| compound | system | method | remark | result |
|---|---|---|---|---|
| C on Si's site near the interface of nitrided SiO2 on the polar faces of 4H-SiC | 3.9 Å into the 4H-SiC from interface 2, the C face, (000-1), of 4H-SiC against nitrided SiO2, at a site bonded to 4 C | HSE06 | one site in one model; one charge is only metastable; this method missed its lab check | +1/0 CTL referenced to the 4H-SiC VBM -0.28 eV; +1/0 charge-transition level with respect to the 4H-SiC CBM, positive below it 3.41 eV; defect level (+1/0) above EV of a-SiO2 2.04 eV; E_CBM(a-SiO2) − ε(+1/0) 5.43 eV; 0/-1 CTL referenced to the 4H-SiC VBM 3.71 eV; 0/-1 charge-transition level with respect to the 4H-SiC CBM, positive below it -0.58 eV |
| interstitial C defect in the near-interface region of an Al2O3/4H-SiC(0001) stack | 1.1 Å from the Si-face 4H-SiC (0001) interface (interface 1) into the amorphous Al2O3, (1 Al + 2 O) bonded at q = +2, (3 Al + 1 O) bonded at q = -2 | r²SCAN | one site in one model; includes a wider rearrangement of the stack; the same calculation in HSE06 missed its lab check | +2/+1 CTL referenced to the 4H-SiC VBM 0.68 eV; +1/0 CTL referenced to the 4H-SiC VBM 1.26 eV |